First-principles data

| Compound | Case | Method | Remark | Result |
|---|---|---|---|---|
| CCC(C)O(ads) → CCCC(ads) + O(ads) on the Ru(10-11) surface | - | optB88-vdW//rev-vdW-DF2 | the same calculation in rev-vdW-DF2 missed its lab check | activation barrier from the adsorbed reactant 1.20 eV |
| reaction Mo(cyclo[CCHCHCHCHCH])* → Mo* + cyclo[CCHCHCHCHCH]* on Mo(321) precovered with 7.2 C per nm² | 1.11 nm² cell | optB88-vdW//rev-vdW-DF2 | the same calculation in rev-vdW-DF2 missed its lab check on clean surfaces' barriers; the surface itself rearranges; the layer rearranges into a higher form than its reference, and a lower one may exist; the barrier may be far too high, as the path may not begin at the reactant's lowest pose | activation barrier from the adsorbed reactant 1.30 eV; reverse activation barrier from the separately adsorbed products 1.47 eV |